formula  space group  system  theory  mean distance from Mg to 4 C neighbours (for the defect's Mg) [Å]  net spin moment [μB]
4H-SiC  P63mc  Mg on Si's site, 4H polytype, charge -2, C3v symmetry  r²SCAN  2.082  0